DFT results

Mg3CdTe4 (space group #215), copper replacing cadmium, ordered alloy, chemical potentials referenced to the elemental phases | r²SCAN+rVV10 with HSE06 band edges (remark: not checked against measurements) | midgap formation energy 1.43 eV | thermodynamically stable charge state at EF = E_VBM + Eg/2 -1 e